Compound, Symmetry, System, Theory, Remark, Formation energy [eV]
Bi₂Sb₄SeTe₈, No. 156, "neutral Sb-on-Te antisite defect (site 3 of 8), pure-element reservoirs, 45-atom supercell", PET-OMAD-S (machine-learned potential), doubtful: it includes the strain energy of another functional's geometry, 0.84
ScNi₆P₄, No. 187, "neutral Ni monovacancy (11-fold site), pure-element reservoirs, 33-atom supercell", PBEsol, -, 1.29
MgCoNi₂C, No. 123, "neutral Ni monovacancy, pure-element reservoirs, 30-atom supercell", PBEsol, -, 0.85
PtPdF₅, No. 15, "neutral Pt-on-Pd antisite defect, pure-element reservoirs, 28-atom supercell", PBEsol, -, 0.81
Ti5Ru4Pd, P4/mmm, "neutral Pd vacancy, 40-atom cell, from the pure elements", MACE-MPA-0 (machine-learned potential), -, 2.08
Sr2Au3CuGa4, C222, "neutral Au vacancy (4-fold site), 30-atom cell, from the pure elements", AM05, doubtful: it includes the strain energy of another functional's geometry, 1.10
Sn2Ge4SeTe5, P1, "neutral Sn vacancy (next to 1 Se and 5 Te), 24-atom cell, from the pure elements", PBEsol, -, 0.71
Al5P2AsSb2, Imm2, "neutral As-on-P antisite, 70-atom cell, from the pure elements", HSE06, -, 0.12
Li₃Ba₂NbN₄, No. 15, "neutral Ba monovacancy, pure-element reservoirs, 60-atom supercell", SevenNet-l3i5+D3(BJ) (machine-learned potential), -, 3.13
Ga2TeS, -, "neutral S vacancy in a sheet, 32-atom cell, from the pure elements", LDA, doubtful: it includes the strain energy of another functional's geometry, 2.98
MgSO4, Pmn21, "neutral O vacancy (site 3 of 3), 24-atom cell, from the pure elements", PBEsol, -, 3.44
Ga₄Al₂P₃As₃, No. 6, "neutral Al-on-As antisite defect (site 1 of 3), pure-element reservoirs, 24-atom supercell", SOGGA11, doubtful: it includes the strain energy of another functional's geometry, 2.82
VMo₂, No. 139, "neutral Mo monovacancy, supercell of 27 atoms, under molybdenum-rich conditions", PET-OMat-S (machine-learned potential), -, 3.71
MnSnSb2O8, Cmmm, "neutral Sb vacancy, 24-atom cell, from the pure elements", OFR2, not the ground state; doubtful: it includes the strain energy of another functional's geometry, 4.80
La₂ScPd₄Si₃, No. 115, "neutral Pd monovacancy (site 3 of 3), pure-element reservoirs, 30-atom supercell", r2SCAN, -, 2.18
Ta₃Nb₂, No. 139, "neutral Nb-on-Ta antisite defect (next to 8 Nb), supercell of 25 atoms, under niobium-rich conditions", PBEsol, -, -0.03
Y₂LuAlO₆, No. 148, "neutral O monovacancy, pure-element reservoirs, 30-atom supercell", HSE06, doubtful: it includes the strain energy of another functional's geometry, 6.70
Ca₂Cu₄PtGe₃, No. 115, "neutral Ge monovacancy (4-fold site), pure-element reservoirs, 30-atom supercell", r²SCAN+SOC, doubtful, 1.60
La5YAs6, C2/m, "neutral Y interstitial, 36-atom cell, from the pure elements", MS1, doubtful: it includes the strain energy of another functional's geometry, 2.37
MnFe₃N₄, No. 121, "neutral B in an interstitial position, pure-element reservoirs, 32-atom supercell", PBEsol, -, 0.52
cubic K₂IrBr₆, -, "neutral native K interstitial, pure-element reservoirs, 36-atom supercell", LDA, doubtful: it includes the strain energy of another functional's geometry, -3.25
Zr₅Zn₂Sn, No. 69, "neutral Sn monovacancy, pure-element reservoirs, 32-atom supercell", PBEsol, -, 4.04
Sr3PtSn3, P-1, "neutral N interstitial, 28-atom cell, from the pure elements", HSE06, doubtful: it includes the strain energy of another functional's geometry, 0.71
Cd4HgZnTe6, Cm, "neutral Te vacancy (site 1 of 6), 36-atom cell, from the pure elements", BLYP, doubtful: it includes the strain energy of another functional's geometry, 1.67
Ti₂GaC, No. 166, "neutral C monovacancy, pure-element reservoirs, 28-atom supercell", r²SCAN+SOC, doubtful: it includes the strain energy of another functional's geometry, 3.43
Ta₂Ru₃Co₃, No. 99, "neutral Ru-on-Co antisite defect (next to 4 Co, 4 Ru and 4 Ta), pure-element reservoirs, 32-atom supercell", PBEsol, -, 0.16
Sr₃MgP, No. 221, "neutral Mg monovacancy, pure-element reservoirs, 40-atom supercell", PET-OMat-S (machine-learned potential), -, 0.13
ZrPtS₃Te, No. 156, "neutral Zr monovacancy, pure-element reservoirs, 24-atom supercell", r²SCAN+rVV10, -, 8.80
Zn2SnAs3, Cc, "neutral Zn vacancy (site 1 of 2), 36-atom cell, from the pure elements", PET-MAD-S 1.6 (machine-learned potential), -, 0.10
Ni2CuIn, I-4m2, "neutral Cu vacancy, 32-atom cell, from the pure elements", PBEsol, -, 0.71
Hf₂Al₂Si₂C₅, No. 160, "neutral Al-on-Hf antisite defect (6-fold site), pure-element reservoirs, 44-atom supercell", r2SCAN, -, 2.93
Y₂ZrPd₉, No. 123, "neutral native Y interstitial, pure-element reservoirs, 24-atom supercell", PBEsol, -, 7.50